At the PBE+D3(BJ) level, LaOI (lanthanum oxyiodide) (space group P4/nmm) shows a minimum optical phonon frequency ω_min at the Γ point (imaginary modes negative) of 64.70 cm-1, an orientationally averaged electronic relative permittivity εr,∞ of 5.024, an isotropically averaged refractive index n(λ → ∞) of 2.241 and a birefringence n∥ − n⊥ relative to the optic axis of -0.126. At the DFT (LDA) level, MgZnO2 (space group R3m) shows a theoretical VBM–CBM gap of 1.88 eV. In the lab, Mg0.5Zn0.5O (alloy) shows a band gap of 4.5 eV (film, metastable solid solution). According to PET-OMAD-S (machine-learned potential), delafossite copper indium oxide (+1.5% biaxial strain in the (0001) plane) has an E(ε) − E(0) of 3.601 meV/atom and an average of the two in-plane principal stresses (tension taken as positive) of 2.749 GPa. According to DFT-PBE, HfGeSi2O8 (space group I-4m2) has a formation enthalpy of -2.39 eV per atom.